{"compound": "Sr₄Ag₃Mn₂O₄S₄", "space_group": "#72", "method": "r²SCAN", "net magnetization [Bohr magnetons per atom]": 0.0}
{"compound": "Ca₄ZrN₄", "space_group": "#2", "method": "r2SCAN+rVV10", "net magnetization [Bohr magnetons per atom]": 0.0}
{"compound": "CaAgInSe₃", "space_group": "#8", "method": "r2SCAN+rVV10", "net magnetization [Bohr magnetons per atom]": 0.0}
{"compound": "Ti₄N₅", "space_group": "#12", "method": "r²SCAN", "net magnetization [Bohr magnetons per atom]": 0.0}
{"compound": "CuZn₂InS₄", "space_group": "#31", "method": "r²SCAN", "net magnetization [Bohr magnetons per atom]": 0.0}
{"compound": "InSb₂Te", "space_group": "#123", "method": "DFT-LDA", "net magnetization [Bohr magnetons per atom]": 0.0}
{"compound": "antifluorite magnesium germanide", "method": "r²SCAN", "net magnetization [Bohr magnetons per atom]": 0.0}
{"compound": "YZrPt₆", "space_group": "#123", "method": "r²SCAN", "net magnetization [Bohr magnetons per atom]": 0.0}
{"compound": "Mg₃₀MnVO₃₂", "space_group": "#123", "method": "r2SCAN+U", "remark": "the magnetic order is undecided", "net magnetization [Bohr magnetons per atom]": 0.0}
{"compound": "rock-salt lead telluride", "space_group": "#225", "method": "HSE06+D3", "net magnetization [Bohr magnetons per atom]": 0.0}
{"compound": "AgHg2InS4", "space_group": "I-42m", "method": "r²SCAN", "net magnetization [Bohr magnetons per atom]": 0.0}
{"compound": "ZrS2", "space_group": "P-3m1", "method": "HSE06+D3", "net magnetization [Bohr magnetons per atom]": 0.0}
{"compound": "Ta₂Cu", "space_group": "#140", "method": "r²SCAN", "net magnetization [Bohr magnetons per atom]": 0.0}
{"compound": "YAgO2", "space_group": "P63/mmc", "method": "HSEsol", "net magnetization [Bohr magnetons per atom]": 0.0}
{"compound": "CsCd", "space_group": "#2", "method": "r2SCAN+rVV10", "net magnetization [Bohr magnetons per atom]": 0.0}
{"compound": "ZrCoBe", "space_group": "#62", "method": "r²SCAN", "net magnetization [Bohr magnetons per atom]": 0.0}
{"compound": "CaTa2O6", "space_group": "Pbcn", "method": "HSE", "net magnetization [Bohr magnetons per atom]": 0.0}
{"compound": "ThTiO₄", "space_group": "#141", "method": "r²SCAN", "net magnetization [Bohr magnetons per atom]": 0.0}
{"compound": "LaZnGa", "space_group": "#194", "method": "r²SCAN", "net magnetization [Bohr magnetons per atom]": 0.0}
{"compound": "CuGa₂(SeO₃)₄", "space_group": "#14", "method": "r2SCAN+U+rVV10", "remark": "the magnetic order is undecided", "net magnetization [Bohr magnetons per atom]": 0.0}
{"compound": "Ti2Sn", "space_group": "P63/mmc", "method": "rev-vdW-DF2", "net magnetization [Bohr magnetons per atom]": 0.0}
{"compound": "Rb₂NiO₂", "space_group": "#139", "method": "r2SCAN+U", "net magnetization [Bohr magnetons per atom]": 0.0}
{"compound": "C14 Laves phase BaMg₂", "method": "r²SCAN", "net magnetization [Bohr magnetons per atom]": 0.0}
{"compound": "Sc₅PS₄", "space_group": "#71", "method": "r²SCAN", "net magnetization [Bohr magnetons per atom]": 0.0}